DFT results

crystal  symmetry  method  average distance from the Se site to its 2 nearest neighbors [Å]
TaVSe<sub>5</sub>  C2/m, #12  PBEsol  2.391